Computed values

Compound & Symmetry & Case & Method & Remark & Result \\
\hline
Hf$_{3}$Se$_{2}$ & - & neutral Se monovacancy in a sheet, 20-atom cell & DFT (PBEsol) & - & calculated HOMO-LUMO energy gap ΔE$_{HL}$ 0.000 eV \\
SiCl2 & Pnma & P substituting for Si, 1 in 8 & r2SCAN+rVV10 & - & calculated HOMO-LUMO energy gap ΔE$_{HL}$ 0.000 eV \\
PdSe$_{6}$Br$_{2}$ & No. 2 & S at the Br position, 1 in 6 & DD-r2SCANH & - & calculated HOMO-LUMO energy gap ΔE$_{HL}$ 0.871 eV; total spin moment m$_{s}$ of the cell 1 μB; maximum atom-resolved spin moment 0.331 μB \\
W2MoSe2Te4 & P3m1 & neutral Mo vacancy, 36-atom cell & DFT (r2SCAN) & - & calculated HOMO-LUMO energy gap ΔE$_{HL}$ 0.000 eV \\
zinc-blende ZnO & - & Ni at the Zn position, 1 in 27 & hybrid DFT (HSE06) & - & calculated HOMO-LUMO energy gap ΔE$_{HL}$ 1.381 eV; total spin moment m$_{s}$ of the cell 2 μB; maximum atom-resolved spin moment 1.721 μB \\
Si8Ge5Sn3 & P3m1 & neutral Si-on-Ge antisite (site 5 of 5), 64-atom cell & HISS & - & calculated HOMO-LUMO energy gap ΔE$_{HL}$ 0.174 eV \\
TiS$_{3}$ & No. 11 & Li at the Ti position, 1 in 8 & DFT (LDA) & - & calculated HOMO-LUMO energy gap ΔE$_{HL}$ 0.000 eV \\
In$_{2}$Ga$_{4}$PSb$_{5}$ & No. 156 & As at the Sb position (site 1 of 5), 1 in 20 & HISS & - & calculated HOMO-LUMO energy gap ΔE$_{HL}$ 0.000 eV \\
Ga5Al2As2Sb5 & P1 & neutral As-on-Sb antisite (site 2 of 5), 28-atom cell & DFT (LDA) & - & calculated HOMO-LUMO energy gap ΔE$_{HL}$ 0.000 eV \\
ordered In$_{0.5}$Al$_{0.5}$BP$_{2}$ & No. 25 & neutral P monovacancy (site 1 of 3), 32-atom cell & HISS & - & calculated HOMO-LUMO energy gap ΔE$_{HL}$ 0.000 eV; total spin moment m$_{s}$ of the cell 1 μB; maximum atom-resolved spin moment 0.179 μB \\
SnSi$_{6}$ & No. 8 & - & GFN1-xTB (tight binding) & - & calculated HOMO-LUMO energy gap ΔE$_{HL}$ 0.104 eV \\
ordered InP$_{0.5}$As$_{0.375}$Sb$_{0.125}$ & No. 8 & neutral In monovacancy (site 3 of 8), 32-atom cell & DFT (LDA) & - & calculated HOMO-LUMO energy gap ΔE$_{HL}$ 0.000 eV \\
Rb$_{2}$PdF$_{2}$Cl$_{2}$ & No. 65 & - & HISS & - & calculated HOMO-LUMO energy gap ΔE$_{HL}$ 4.253 eV \\
SrZnO$_{2}$ & No. 33 & H at the O position (site 1 of 2), 1 in 16 & hybrid DFT (HSE06) & - & calculated HOMO-LUMO energy gap ΔE$_{HL}$ 0.000 eV \\
LaCoC$_{2}$ & No. 9 & Ni at the Co position, 1 in 8 & BEEF-vdW & - & calculated HOMO-LUMO energy gap ΔE$_{HL}$ 0.000 eV \\
ordered CdS$_{0.25}$Se$_{0.5}$Te$_{0.25}$ & No. 160 & - & WC & - & calculated HOMO-LUMO energy gap ΔE$_{HL}$ 0.000 eV \\
Sr$_{3}$Bi$_{2}$Se$_{6}$ & No. 166 & Ge at the Bi position, 1 in 6 & HISS & - & calculated HOMO-LUMO energy gap ΔE$_{HL}$ 0.909 eV; total spin moment m$_{s}$ of the cell 1 μB; maximum atom-resolved spin moment 0.222 μB \\
ε-InSe & No. 187 & Al at the Se position (site 1 of 2), 1 in 16 & HSE06+D3(BJ) & doubtful: the moment doesn't fit the electron count, so bands are partly filled on this k-mesh & calculated HOMO-LUMO energy gap ΔE$_{HL}$ 0.000 eV; total spin moment m$_{s}$ of the cell 1.5 μB; maximum atom-resolved spin moment 0.131 μB \\
ordered AlP$_{0.25}$Sb$_{0.75}$ & No. 160 & neutral Sb monovacancy (site 1 of 3), 32-atom cell & DFT (r2SCAN) & - & calculated HOMO-LUMO energy gap ΔE$_{HL}$ 0.000 eV; calculated largest E$_{g}$ near the Fermi energy 0.220 eV \\
Ag$_{2}$CdSiSe$_{2}$Te$_{2}$ & No. 5 & - & DFT (LDA) & - & calculated HOMO-LUMO energy gap ΔE$_{HL}$ 0.197 eV \\
SnGe7 & P-4m2 & Al substituting for Sn, 1 in 4 & vdW-DF3-opt1 & - & calculated HOMO-LUMO energy gap ΔE$_{HL}$ 0.000 eV \\
ordered HgS$_{0.5}$Te$_{0.5}$ & No. 115 & Cl at the Te position, 1 in 8 & DFT (PBEsol) & - & calculated HOMO-LUMO energy gap ΔE$_{HL}$ 0.000 eV \\
Ba$_{2}$CrNbO$_{6}$ & No. 225 & neutral O monovacancy, 40-atom cell & HSEsol & not the ground state & calculated HOMO-LUMO energy gap ΔE$_{HL}$ 0.253 eV; total spin moment m$_{s}$ of the cell 12 μB; maximum atom-resolved spin moment 3.061 μB \\
PbZr$_{3}$O$_{7}$ & No. 11 & P at the O position (site 6 of 7), 1 in 28 & DD-RSH-CAM & - & calculated HOMO-LUMO energy gap ΔE$_{HL}$ 2.599 eV; total spin moment m$_{s}$ of the cell 1 μB; maximum atom-resolved spin moment 0.439 μB \\